Simulation summary

| Crystal | Symmetry | System | measured | Theory | Remark | Result |
|---|---|---|---|---|---|---|
| cubic MoZnSr₂O₆ | - | +1.5% equibiaxial strain in (110) | - | PBEsol | - | calculated density 5.702 g/cm3; mean nearest-neighbour distance 2.097 Å; smallest first-neighbour distance of oxygen 1.909 Å; largest O–ligand distance in the first coordination shell 2.095 Å; strain perpendicular to the (110) plane -1.214 % |
| Lu2Pd2Cd | P4/mbm | - | - | r2SCAN | - | calculated density 10.72 g/cm3; mean nearest-neighbour distance 2.842 Å; length of lattice vector a 7.616 Å; c lattice constant 3.605 Å; ⟨d_NN⟩ (Cd site, 14-fold coordination) 3.284 Å |
| WC-type hafnium monosulfide | - | - | a = 3.375, c = 3.435 Å (hexagonal) | PBEsol | - | calculated density 10.54 g/cm3; mean nearest-neighbour distance 2.579 Å; length of lattice vector a 3.353 Å; c lattice constant 3.407 Å; ⟨d_NN⟩ (Hf site, 6-fold coordination) 2.579 Å |
| FeNi | Pm3̄m | - | FeNi (tetrataenite, P4/mmm): density 8.275 g/cm³ (calculated from cell) | PBEsol | - | calculated density 8.522 g/cm3; mean nearest-neighbour distance 2.438 Å; length of lattice vector a 2.815 Å; ⟨d_NN⟩ (Ni site, 8-fold coordination) 2.438 Å |
| W | Im-3m | -3% biaxial strain in the (001) plane | unstrained W (Im-3m): density 19.3 g/cm³ (bulk) | PBE | - | calculated density 19.65 g/cm3; mean nearest-neighbour distance 2.724 Å; smallest first-neighbour distance of tungsten 2.724 Å; largest W–ligand distance in the first coordination shell 2.724 Å; strain perpendicular to the (001) plane 2.542 % |
| ordered Hf₁.₅Zr₀.₅N | Cc | - | - | PBE | - | calculated density 11.52 g/cm3; mean nearest-neighbour distance 2.240 Å; length of lattice vector a 6.547 Å; lattice parameter b 10.75 Å; c lattice constant 6.284 Å; conventional-cell β 121.4 ° |
| MgGe2SnO5 | P3m1 | - | - | r2SCAN+rVV10 | - | calculated density 4.599 g/cm3; mean nearest-neighbour distance 2.006 Å; length of lattice vector a 3.169 Å; ⟨d_NN⟩ (Sn site, 6-fold coordination) 2.085 Å |
| Na₆CSe | P6̄m2 | - | - | PBEsol | - | calculated density 2.116 g/cm3; mean nearest-neighbour distance 2.661 Å; length of lattice vector a 4.869 Å; c lattice constant 8.751 Å; ⟨d_NN⟩ (Se site, 11-fold coordination) 3.161 Å |
| cubic double perovskite barium magnesium tungstate | - | uniaxial strain ε = -3% along [001] | - | PBE | - | calculated density 7.114 g/cm3; mean nearest-neighbour distance 2.137 Å; smallest first-neighbour distance of oxygen 1.929 Å; largest O–ligand distance in the first coordination shell 2.173 Å; mean ε_trans 0.984 % |
| D022 niobium trialuminide | - | - | a = 3.848, c = 8.615 Å (tetragonal); NbAl3 (DO22, I4/mmm): density 4.5 g/cm³ (approximate) | PBE | - | calculated density 4.513 g/cm3; mean nearest-neighbour distance 2.722 Å; length of lattice vector a 3.850 Å; c lattice constant 8.631 Å; ⟨d_NN⟩ (Nb site, 12-fold coordination) 2.835 Å |
| α-NaFeO2 | R-3m | - | a = 3.027, c = 16.12 Å (α); NaFeO2 (phase not stated): density 4.05 g/cm³ | PBEsol | not the ground state | calculated density 4.340 g/cm3; mean nearest-neighbour distance 2.133 Å; length of lattice vector a 3.017 Å; c lattice constant 16.14 Å; shortest interatomic distance involving Fe 2.055 Å |
| HfTiSr₂O₆ | Amm2 | - | - | PBE | - | calculated density 6.169 g/cm3; mean nearest-neighbour distance 2.078 Å; length of lattice vector a 7.987 Å; lattice parameter b 5.760 Å; c lattice constant 5.822 Å; ⟨d_NN⟩ (Hf site, 6-fold coordination) 2.061 Å |
| HgPb₂S₂Te | P3m1 | - | - | PBEsol | - | calculated density 7.446 g/cm3; mean nearest-neighbour distance 2.733 Å; length of lattice vector a 4.851 Å; c lattice constant 8.828 Å; ⟨d_NN⟩ (Pb site, 4-fold coordination) 2.823 Å |
| ordered K₀.₅Li₀.₅Se | P6₃/mmc | - | - | PBEsol | - | calculated density 3.144 g/cm3; mean nearest-neighbour distance 2.709 Å; length of lattice vector a 4.494 Å; c lattice constant 12.32 Å; avg. 1NN shell distance (Se site) 2.387 Å |
| ordered PtGe₀.₅Si₀.₅ | P2₁ | - | - | PBE | - | calculated density 12.06 g/cm3; mean nearest-neighbour distance 2.458 Å; length of lattice vector a 4.893 Å; lattice parameter b 4.653 Å; c lattice constant 6.027 Å; conventional-cell β 99.87 ° |
| Sb₂Te₂S | R3m | - | - | PBE+D3(BJ) | - | calculated density 6.200 g/cm3; mean nearest-neighbour distance 2.899 Å; length of lattice vector a 4.145 Å; c lattice constant 28.66 Å; avg. 1NN shell distance (Sb site) 2.962 Å |
| Ge₂BiAsTe₅ | P3m1 | - | - | rev-vdW-DF2 | - | calculated density 6.721 g/cm3; mean nearest-neighbour distance 2.974 Å; length of lattice vector a 4.239 Å; c lattice constant 16.95 Å; ⟨d_NN⟩ (Bi site, 6-fold coordination) 3.156 Å |
| ZrSiC₂ | P6₃mc | - | - | PBEsol | - | calculated density 4.539 g/cm3; mean nearest-neighbour distance 1.972 Å; length of lattice vector a 3.286 Å; ⟨d_NN⟩ (Zr site, 4-fold coordination) 2.139 Å |
| TaTiSr₂O₆ | I4/m | - | - | PBEsol | - | calculated density 6.689 g/cm3; mean nearest-neighbour distance 2.117 Å; length of lattice vector a 5.587 Å; c lattice constant 7.954 Å; ⟨d_NN⟩ (Sr site, 8-fold coordination) 2.726 Å |
| BNO₄ | P3₁21 | - | - | r2SCAN | - | calculated density 3.250 g/cm3; mean nearest-neighbour distance 1.396 Å; length of lattice vector a 4.088 Å; c lattice constant 9.404 Å; ⟨d_NN⟩ (N site, 4-fold coordination) 1.380 Å |
| Al₄Pt₃ | C2/m | - | - | PBEsol | - | calculated density 9.660 g/cm3; mean nearest-neighbour distance 2.470 Å; length of lattice vector a 11.30 Å; lattice parameter b 3.958 Å; c lattice constant 5.641 Å; conventional-cell β 109.1 ° |
| titanium nitride | F4̄3m | - | TiN (Fm-3m): density 5.43 g/cm³ (theoretical (fully dense) value) | PBEsol | - | calculated density 4.354 g/cm3; mean nearest-neighbour distance 1.972 Å; length of lattice vector a 4.553 Å; ⟨d_NN⟩ (Ti site, 4-fold coordination) 1.972 Å |
| Ru₂LaLiO₆ | P4/mmm | - | - | PBEsol | - | calculated density 6.327 g/cm3; mean nearest-neighbour distance 2.074 Å; length of lattice vector a 3.915 Å; c lattice constant 7.604 Å; ⟨d_NN⟩ (Li site, 12-fold coordination) 2.830 Å |
| Pt₂Pd₂GeNi | Pmmm | - | - | PBEsol | - | calculated density 12.99 g/cm3; mean nearest-neighbour distance 2.475 Å; length of lattice vector a 4.074 Å; lattice parameter b 4.080 Å; c lattice constant 5.646 Å; ⟨d_NN⟩ (Ni site, 8-fold coordination) 2.476 Å |
| AlCuIr | F4̄3m | - | - | PBEsol | - | calculated density 10.50 g/cm3; mean nearest-neighbour distance 2.440 Å; length of lattice vector a 5.634 Å; ⟨d_NN⟩ (Ir site, 4-fold coordination) 2.440 Å |
| ordered ZnS₀.₅Se₀.₅ | Cm | - | - | r2SCAN | - | calculated density 4.754 g/cm3; mean nearest-neighbour distance 2.367 Å; length of lattice vector a 14.48 Å; lattice parameter b 3.903 Å; c lattice constant 6.756 Å; conventional-cell β 117.8 ° |
| Ti₂TaNbSi₄ | Pmmm | - | - | r2SCAN | - | calculated density 6.627 g/cm3; mean nearest-neighbour distance 2.576 Å; length of lattice vector a 3.567 Å; lattice parameter b 4.514 Å; c lattice constant 7.500 Å; ⟨d_NN⟩ (Nb site, 12-fold coordination) 2.802 Å |
| ordered TiS₀.₅Se₁.₅ | P3m1 | - | - | PBE+D3(BJ) | - | calculated density 5.075 g/cm3; mean nearest-neighbour distance 2.496 Å; length of lattice vector a 3.446 Å; c lattice constant 23.21 Å; ⟨d_NN⟩ (Ti site, 6-fold coordination) 2.508 Å |
| Ru3Ni5Ge2Si2 | P3m1 | - | - | PBEsol | - | calculated density 9.284 g/cm3; mean nearest-neighbour distance 2.398 Å; length of lattice vector a 3.997 Å; c lattice constant 10.32 Å; avg. 1NN shell distance (Ru site) 2.613 Å |
| TiZrSr₂O₆ | P4mm | - | - | PBE | - | calculated density 5.039 g/cm3; mean nearest-neighbour distance 2.110 Å; length of lattice vector a 4.038 Å; c lattice constant 8.292 Å; shortest interatomic distance involving Ti 1.809 Å |
| GaSbSe₂Te | R3m | - | - | PBE+D3(BJ) | - | calculated density 6.242 g/cm3; mean nearest-neighbour distance 2.736 Å; length of lattice vector a 3.972 Å; c lattice constant 27.87 Å; ⟨d_NN⟩ (Ga site, 3-fold coordination) 2.586 Å |
| Ta₃ZrC₄ | R3̄m | - | - | PBE | - | calculated density 12.18 g/cm3; mean nearest-neighbour distance 2.253 Å; length of lattice vector a 3.202 Å; c lattice constant 31.43 Å; ⟨d_NN⟩ (Ta site, 6-fold coordination) 2.246 Å |